| Compound | Space group | Theory | Result |
|---|---|---|---|
| Y2In3 | Cmce, no. 64 | r²SCAN | resistivity times mean free path along worst axis 30.7 ×10⁻¹⁶ Ω m² |
| Mn2NbGa | Fm-3m, no. 225 | r²SCAN | plasma frequency 4.44 eV; rms Fermi velocity 4.39 ×10⁵ m/s; resistivity times mean free path 11.2 ×10⁻¹⁶ Ω m²; spin polarisation of current 1 % |
| Cr2IrB2 | Pnnm, no. 58 | r²SCAN | volume 10.2 Å³ per atom |
| MgNi6P4 | P-6m2, no. 187 | r²SCAN | interband ε2 (3 eV) 12; interband ε2 (5 eV) 8.6 |
| La3MgCu3 | Cmcm, no. 63 | r²SCAN | nearest neighbours (Cu–Cu) 2.50 Å; nearest neighbours (Mg–Cu) 2.93 Å; nearest neighbours (La–Cu) 2.99 Å |
| USn3 | Pm-3m, no. 221 | r²SCAN | electrons per atom (filled shells, U 6d) 2.8; band centre from the Fermi level (filled shells, U 6d) -3.47 eV; electrons per atom (filled shells, U 5f) 3.1; band centre from the Fermi level (filled shells, U 5f) -0.99 eV; electrons per atom (filled shells, Sn 5s) 1.4; band centre from the Fermi level (filled shells, Sn 5s) -7.27 eV |
| K2NaAlBi2 | Ibam, no. 72 | r2SCAN+rVV10 | volume 33.6 Å³ per atom |
| Na2CuFeF7 | Cc, no. 9 | r2SCAN+U | gap slope with pressure -13.3 meV/GPa; theoretical gap slope with log volume 0.74 eV; theoretical least direct gap slope with log volume 0.74 eV; log moment slope with log volume 0.01; hydrostatic bulk modulus 55.8 GPa |
| La8RhPt5 | I-4, no. 82 | r²SCAN | electrons per atom (filled shells, La 5d) 2.1; band centre from the Fermi level (filled shells, La 5d) -2.52 eV; electrons per atom (filled shells, La 4f) 0.2; band centre from the Fermi level (filled shells, La 4f) -2.43 eV; electrons per atom (filled shells, Rh 4d) 8.4; band centre from the Fermi level (filled shells, Rh 4d) -2.54 eV |
| TiV2Fe | Immm, no. 71 | r²SCAN | mean interband ε2 from 800 to 2500 nm 34 |
| Y3RuBr3 | P2_1/m, no. 11 | r2SCAN+rVV10 | colour CIELAB (L*) 65; colour CIELAB (a*) -3; colour CIELAB (b*) 9; colour CIELAB (C*) 10 |
| La3Ru8P8 | P4/mmm, no. 123 | r²SCAN | interband ε2 (3 eV) 12; interband ε2 (5 eV) 8.7 |
| Sc2CoSn2 | Ibam, no. 72 | r²SCAN | mean Bader basin volume (Sc) 12.9 Å³; mean Bader basin volume (Co) 16.9 Å³; mean Bader basin volume (Sn) 31.6 Å³ |
| Li6Sn4O11 | P-1 | r²SCAN | formation energy -1.99 eV per atom |
| Ti3ZnIn2 | P4/mmm, no. 123 | r²SCAN | volume 17.9 Å³ per atom |
| Ba3SrGa3 | P6_3/mmc, no. 194 | r²SCAN | elastic constant (C11) 43.3 GPa; elastic constant (C12) 23.6 GPa; elastic constant (C13) 3.3 GPa; elastic constant (C33) 56.4 GPa; elastic constant (C44) 9.6 GPa |